Computed values

4H-silicon carbide, (O_C–N_C) defect complex, on the hexagonal site of C and the hexagonal site of C, net spin 1 μB at charge +2 and 0 μB at charge +1, in a metastable form at charge +1 by HISS (remark: the pair isn't bound at some charges; such values missed their lab check) => relaxation energy in charge state +2, from the equilibrium geometry of charge state +1 1.21 eV, Huang–Rhys factor in charge state +2, starting from the geometry of charge state +1 28, effective mode energy in charge state +2, one-dimensional +2/+1 configuration coordinate 41 meV, relaxation energy in charge state +1, from the equilibrium geometry of charge state +2 0.68 eV, Huang–Rhys factor in charge state +1, starting from the geometry of charge state +2 17, effective mode energy in charge state +1, one-dimensional +2/+1 configuration coordinate 37 meV
I_ad on acac/Rh(111) with an acac areal density of 1.9 nm⁻², 1.57 nm² cell, acac: acetylacetonate by r2SCAN+rVV10//rev-vdW-DF2 (remark: the same calculation in rev-vdW-DF2 missed its lab check on clean surfaces; the slab's lower magnetic state isn't used) => adsorbate binding energy (negative = attractive) -3.60 eV
polar orthorhombic (Pca21) ZrO2 with Ge on 3.12% of the cation sites and Ce on 3.12% of the cation sites, stress-free, one quasi-random Zr30GeCeO64 cell, uniform polarization reversal through the tetragonal structure by r2SCAN+rVV10 => volume per cation at the transition state 34.22 Å^3, calculated energy band gap (at the transition state) 2.53 eV
AlN(10-10) passivated with one OH group on every outermost Al and one H atom on every outermost N, band of the Al-O stretch of OH bonded to Al (mixed with the bend of OH bonded to Al; 3 modes per cell) at the reacting site before the step O-H* + Hf(NMe2)4 → O-Hf(NMe2)3* + HNMe2, 0.9 nm² cell by PBEsol (remark: not checked against measurements) => IR band intensity per simulation cell (electric field along the surface normal) 150 km/mol
amorphous oxide of Ga and Zn in the atomic ratio 2:1, Zn atom (neighbours O at 1.96, 2.00 and 2.14 Å; H at 1.63 Å; nearest metal Ga at 2.86 Å; 1.63 Å from the defect) at an O vacancy holding one H (charge +1; as H on metal; the missing O was bonded to 2 Ga and 2 Zn; nearest metals Zn at 1.9 Å, Ga at 1.9 Å, Zn at 2.4 Å, Ga at 2.4 Å and Zn at 3.4 Å) by HSE06 on r2SCAN geometries (remark: such values missed their lab check; a learned potential made the glass) => ⁶⁷Zn quadrupolar coupling constant C_Q 24.3 MHz, electric-field-gradient (EFG) asymmetry η 0.36
Mo(110) (clean), band of the in-plane vibration of H bonded to three Mo (mixed with the up-and-down vibration of H bonded to three Mo; the higher in wavenumber of 2 such; one mode per cell) at the reacting site after the step NMe2* → MeN=CH2* + H* (earlier: NMe2 is adsorbed alone), 1.1 nm² cell by r2SCAN+rVV10 (remark: such values missed their lab check in r2SCAN+rVV10; the product may have lower forms) => harmonic vibrational wavenumber ν̃ 822 cm⁻¹, harmonic band position after H → D exchange 583 cm⁻¹
Mo(PF3)6 on Si-terminated tetragonal MoSi2(112) in the presence of preadsorbed molybdenum (19.4 × 10¹⁴ atoms/cm²), 1.65 nm² cell by rev-vdW-DF2 => Bader net charge Q_ads -0.23 e, Δφ on adsorption -0.61 eV, upper end of the adsorbate's harmonic vibrational spectrum 897 cm⁻¹
bare TiSi2 (001) substrate (C54 phase), C atom (bonded to 3 H and Si; one of 4 alike) of intact adsorbed SiMe3(NHSiMe3), coverage 0.64 per nm² by r2SCAN ΔSCF on r2SCAN+rVV10 geometries (remark: not checked against measurements; the thin slab distorts; the surface is metastable, as it has a lower form; a bond of the surface opens) => initial-state part of the C 1s shift (relative to C bonded to 3 H and Si in gaseous SiMe3(NHSiMe3), after adding the adsorbate-free surface's work function) 0.67 eV
adsorbed TaCl5 on Si-terminated TaSi2(10-12) carrying 13.8 pre-adsorbed H per nm², 1.53 nm² cell by rev-vdW-DF2 (remark: this method missed its lab check on clean surfaces) => adsorbate binding energy (negative = attractive) -0.95 eV
WBr4⁺ + Cl + 2e⁻ channel in electron ionization of gaseous WClBr4 by CCSD(T)//ωB97X-D3(BJ) (remark: not checked against measurements; some of this molecule's thresholds have a large triples correction) => thermodynamic threshold (T = 0 K) 10.44 eV
wurtzite ZnO [P63mc], N on O's site, charge +1, 2 unpaired electrons by HSE06 (remark: from a small supercell, whose images affect the defect strongly) => on-site force constant of N along the softest direction 4.7 eV/Å², intermediate principal value of the onsite force-constant tensor Φ_ii of the nitrogen atom 5.1 eV/Å², maximum principal value of the onsite force-constant tensor Φ_ii of the nitrogen atom 8.2 eV/Å²
amorphous In-Zn oxide (In:Zn = 2:1), metal atom (of those within 4 Å) whose 1s level changes most at interstitial H (charge +1) by r2SCAN ΔSCF (remark: not checked against measurements; a learned potential made the glass; some sites include a lasting rearrangement of the glass) => 1σ spread of the In 3d core-level binding-energy shift over 18 sites where that atom is In 0.21 eV
ZnSe (space group F-43m) doped with 6.9×10²⁰ cm⁻³ N occupying 3.12% of the Se sublattice, periodic array of neutral dopants, at the undoped r2SCAN lattice, site symmetry -43m by r2SCAN (remark: not checked against measurements) => avg. NN bond length at the N atom 1.970 angstrom, N off-center displacement 0.00 angstrom, ⟨d_NN⟩ of the replaced atom in the pure host 2.454 angstrom
P-4m2 phase of Si3Ge with indium substituted for 3.12% of its germanium atoms (3.8×10²⁰ dopants per cm³), ordered alloy, periodic array of neutral dopants, at the undoped r2SCAN lattice, no spin-orbit coupling by r2SCAN (remark: not checked against measurements) => conduction valley energy at k = 0.33·Z (from Γ) relative to the CBM in the undoped host 0.189 eV, Δ(E_valley − E_CBM) on doping for the conduction valley at fraction 0.33 from Γ toward Z 0.000 eV
Al3Hf [I4/mmm], free-standing 1.16 nm thick (101) film, D022 structure, 13 atomic layers, both faces Al-terminated and cut 0.90 Å above the next Al layer by PBEsol + non-self-consistent spin-orbit coupling on rescaled r2SCAN geometries (remark: partly reconstructed from the ideal cut) => electronic density of states at the Fermi energy, N(E_F) 0.277 states/(eV atom)
amorphous oxide with a metal composition of In:Ga:Zn = 2:1:2, O atom (bonded to 2 In and 1 Zn; 2.99 Å from the defect) at an O vacancy holding two H (charge 0; as two H on metals; the missing O was bonded to 1 In, 1 Ga and 1 Zn; nearest metals Ga at 1.7 Å, Zn at 2.1 Å, In at 2.2 Å, Zn at 3.4 Å and Ga at 3.5 Å) by r2SCAN (remark: such values missed their lab check; a learned potential made the glass) => nuclear quadrupole coupling constant C_Q of ¹⁷O 5.62 MHz, electric-field-gradient (EFG) asymmetry η 0.01
an As dangling bond (backed by one As, one Ga and one In) with O in place of the As near the interface of Al2O3 on As-terminated In0.5Ga0.5As(001), 1.3 Å into the In0.5Ga0.5As from interface 2, the lower As-terminated (001) face of In0.5Ga0.5As against Al2O3 by HSE06 (remark: one site in one model; the defect moves or rebonds away from this site) => net spin moment of the cell at charge -1 1 μ_B, shortest bond length of the O atom, to Ga, charge state -1 1.765 angstrom, IAO charge of the O atom, charge state -1 -0.82 e, maximum Hirshfeld spin moment on a single atom (As), charge state -1 0.73 μ_B
amorphous oxide of In and Ga in the atomic ratio 1:5, O atom (bonded to 3 In and 1 Ga; 3.71 Å from the defect) at an O vacancy with one H 2.8 Å away (charge -1; as H on metal; the missing O was bonded to 3 Ga; the metals nearest to the vacant site are Ga at 1.5 Å, Ga at 1.7 Å, Ga at 2.2 Å, Ga at 3.2 Å and Ga at 3.3 Å) by HSE06 on r2SCAN geometries (remark: such values missed their lab check; a learned potential made the glass; metals trap two of the electrons, and in HSE06 such forms are almost never as stable as charge +1) => nuclear quadrupole coupling constant C_Q of ¹⁷O 3.11 MHz
NbF4 + iPr⁺ fragmentation channel of gaseous Nb(iPr)F4 under electron impact, with 2 e⁻ outgoing by r2SCAN-D4//ωB97X-D3(BJ) (remark: not checked against measurements) => thermodynamic threshold (T = 0 K) 9.51 eV
C [Fd-3m], Mg on C's site next to a vacancy of C, charge -3, spin 1/2, about Ci symmetry, nucleus: C with 4 C at 1.53 to 1.55 Å, 2.42 Å from the atom with the most spin, mean of 2 alike by HSE06 => A_iso(¹³C) 10.4 MHz, anisotropic ¹³C HFC A_aniso (A∥ = A_iso + 2A_aniso) 1.90 MHz, site spin magnetisation (Voronoi-cell integration) 0.013 electrons, s contribution to the site's PAW-sphere spin magnetisation 0.002 electrons, integrated p spin density inside the atomic PAW sphere 0.009 electrons
quartz-type germanium dioxide, Pt_Ge by HSE06 (remark: spin-orbit coupling matters here, and is left out; less sure for a partly filled d or f shell; the host's gap may be too narrow) => (2+/+) level relative to the valence band maximum 1.41 eV, (2+/+) level's depth below the conduction band minimum 4.17 eV, (+/0) level relative to the valence band maximum 1.85 eV, (+/0) level's depth below the conduction band minimum 3.73 eV, (0/-) level relative to the valence band maximum 3.44 eV, (0/-) level's depth below the conduction band minimum 2.14 eV
the reaction NiCl2* → NiCl* + Cl* on Ni-terminated δ-Ni2Si(100) (axes b < a < c) precovered with 5.7 Cl per nm², 1.05 nm² cell by harmonic transition-state theory on RPBE//rev-vdW-DF2 (remark: an adsorbed state may be short-lived; it may split as it lands; the saddle has no imaginary mode on a rigid slab) => log10 k_fwd (s⁻¹) at 200 °C 4.0, log10 k_fwd (s⁻¹) at 300 °C 5.5, log10 k_fwd (s⁻¹) at 400 °C 6.6
monoclinic gallium oxide, (V_Ga–Ca_Ga) defect complex, charge -1, spin 1/2, on the Ga site with 4 O at a mean 1.84 Å and the Ga site with 6 O at a mean 2.00 Å, about C1 symmetry, nucleus: Ga with 6 O at 1.93 to 2.18 Å, 2.18 Å from the atom with the most spin by PBEsol on HSE06 geometries (remark: the isotropic part lacks core polarization) => ⁶⁹Ga isotropic hyperfine coupling -6.45 MHz, dipolar hyperfine coupling T(⁶⁹Ga) (A∥ = A_iso + 2T) 1.99 MHz
rock salt magnesium oxide, (Ti_Mg–N_O) defect complex, in its lowest form at each charge by HSE06 (remark: the supercell may bias an open shell's anisotropy; not checked against measurements) => minimum dE_f/dε over defect orientations for biaxial tensile strain in the (001) plane, charge state 0 -77 meV/%, (dE_f/dε_∥)_max over orientations, (001) biaxial strain, tension positive, q = 0 -46 meV/%, strain derivative of the defect formation energy for uniaxial stress along [110] (tensile strain positive), charge state 0, minimum over defect orientations -37 meV/%, highest slope of formation energy vs. tensile strain among defect orientations, uniaxial stress along [110], charge 0 -22 meV/%
gaseous InMe2(CH2tBu), name: dimethyl(neopentyl)indium by G0W0@ωB97X-D3(BJ)//ωB97X-D3(BJ) (remark: not checked against measurements) => binding energy of occupied level 8 counted down from the HOMO, degenerate levels counted once 13.7 eV, binding energy of occupied level 9 counted down from the HOMO, degenerate levels counted once 14.0 eV, binding energy of occupied level 10 counted down from the HOMO, degenerate levels counted once 15.2 eV, binding energy of occupied level 11 counted down from the HOMO, degenerate levels counted once 17.6 eV, binding energy of occupied level 12 counted down from the HOMO, degenerate levels counted once 21.1 eV, binding energy of occupied level 13 counted down from the HOMO, degenerate levels counted once 21.5 eV
bare Cu2O(111), C atom (in CH3Al; bonded to 3 H and Al) of reacted AlMe3 (split into CH3Al (on O), CH3 (on O) and CH3CuO (with CuO from the slab, with no bond to the surface)), coverage 0.81 per nm² by PBEsol ΔSCF on r2SCAN+rVV10 geometries (remark: not checked against measurements; another termination may be more stable; the surface is metastable, as it has a lower form; includes a rearrangement of the slab; other products may be lower) => C 1s binding energy shift relative to C bonded to 3 H and Al in gas-phase trimethylaluminum -0.70 eV
bare monoclinic WO3(001), etch step HF(g) → F (on 1 W) + H (on 1 O) (HF splitting its H-F bond, starting over W and O), 1.08 nm² cell by RPBE//r2SCAN+rVV10 (remark: not checked against measurements; the product is barely a minimum) => barrier height for the reverse reaction -0.03 eV
hexagonal vanadium nitride (VN) [P-6m2], Ni_i by optB86b-vdW on r2SCAN geometries (remark: not checked against measurements) => Ni defect formation energy (reference: elemental bulk Ni) 7.31 eV
Al(CH3)2(ads) → Al(CH3)(ads) + CH3(ads) on Al/Cu-terminated θ CuAl2(101) by rev-vdW-DF2 => length of the breaking Al-C bond in the transition state 2.56 angstrom, magnitude of the imaginary frequency at the transition state in the rigid-slab approximation 86 cm⁻¹, q_ads(TS), net Bader charge 0.13 e, ΔZPE‡ (forward) 0.00 eV
amorphous oxide with a metal composition of In:Ga:Zn = 3:2:1, O atom (bonded to 4 In at 2.07 to 2.30 Å), defect-free, quenched sample 6 by LAK on r2SCAN geometries (remark: such values missed their lab check; a learned potential made the glass) => nuclear quadrupole coupling constant C_Q of ¹⁷O -1.48 MHz
bare rutile TiO2(110), ordered monolayer of the phosphonic acid C4H11O3P (R-PO(OH)2 → RPO3H* + H*, R = butyl, H* on a surface anion) by optB88-vdW on rev-vdW-DF2 geometries (remark: this kind of calculation missed its lab check; sensitive to the slab's thickness; at one density or more, not every molecule is bonded to the surface; at one density or more, protons moved, so the layer isn't quite the equation's product) => optimal packing density among 2.61, 3.49 and 5.23 (lowest energy per molecule) 2.61 molecules/nm²
reactant complex of the gas-phase oxidative addition IrCp + HCl → IrHCpCl, triplet by r2SCAN-D4//ωB97X-D3(BJ) (remark: not checked against measurements; strong spin-orbit coupling is left out) => 298 K enthalpy referenced to the isolated reactants -94.3 kJ mol⁻¹